Calculated properties

With Boltzmann equation in r2SCAN+U, we obtain for monoclinic CuO (C2/c) (temperature: 100) (remark: without scattering by spins) an average lattice thermal conductivity at 100 K from the Boltzmann transport equation with r2SCAN+U of 236.25 W m-1 K-1, a minimum over directions of the lattice thermal conductivity κl at 100 K from Boltzmann transport using r2SCAN with a Hubbard U correction of 133.23 W m-1 K-1 and a lattice thermal conductivity anisotropy κ_max/κ_min at 100 K (r2SCAN+U, BTE) of 2.33.
Calculations on garnet-type Fe2Li3Na3F12 with r2SCAN, Reuss's bound at 300 K yield a r2SCAN Reuss-averaged bulk modulus at 300 K of 40.5 GPa.
With r2SCAN meta-GGA, we obtain for the (01-15) facet of titanium gallium carbide Ti5Ga2C3 (R-3m) a specific surface energy of 2.2 J/m^2.
Calculations on the barium bismuth oxide BaBi2O6 (P-31m) with r2SCAN meta-GGA yield a G of 32 GPa and a Young modulus of 84 GPa.
With r2SCAN meta-GGA, we obtain for the (20-1) facet of gallium selenide Ga2Se5 (C2) a VBM depth below vacuum of 5.5 eV.
Calculations on Ca2In2Te3 (R-3m) with r2SCAN meta-GGA yield a magnetic moment of 0.0 μB/atom.
With r2SCANh, we obtain for the barium lead titanium oxide BaPbTi2O6 (P63mc) a formation energy from the elements of -3.0 eV per atom.
Calculations on Ti2VC3 (Immm) with r2SCAN meta-GGA yield an atomic volume of 10 Å^3/atom.
With r2SCAN meta-GGA, we obtain for the (102) surface of CaRh2P2 (I4/mmm) a vacuum work function of 4.1 eV.
Calculations on the (121) facet of tetragonal MgSr2TeO6 with r2SCAN meta-GGA yield a specific surface energy of 1.5 J/m^2.
With r2SCAN meta-GGA, we obtain for Rb3PO4 (Pnma) a computed Eg of 4.4 eV.
With r2SCAN meta-GGA, we obtain for the vanadium tungsten silicide V5WSi2 (P-4m2) a formation energy with respect to competing phases of 2 meV/atom and a total DOS at the Fermi energy of 1.13 per eV per atom.
Calculations on the lanthanum bismuth oxide La2Bi4O9 (C2) with r2SCANh yield a formation energy from the elements of -2.1 eV per atom.
Calculations on the (210) facet of intermetallic NbNiIr (Pnma) (without spin polarization) with r2SCAN meta-GGA yield a specific surface energy of 2.4 J/m^2.
With r2SCAN+rVV10, we obtain for the (11-1) facet of Cs2GeTe3 (C2/m) a VBM depth below vacuum of 4.3 eV.
With r2SCAN+U, we obtain for the aluminum vanadium oxide Al2V4O13 (C2/m) an atomic volume of 11 Å^3/atom.